Computed values

r²SCAN+rVV10 run on ReSn15Te16 [No. 160] (remark: the magnetic order is undecided) finished: largest atom-resolved magnetic moment = 0.65 μ_B, saturation magnetic polarisation Js = 0.01 T, absolute DOS spin polarization at EF = 50 %, energetic preference for ferromagnetism over the lowest-lying alternative ordering = 0.0 meV per magnetic atom
HSE06 run on InS3Sc [No. 36] finished: computed direct gap Eg^dir = 2.74 eV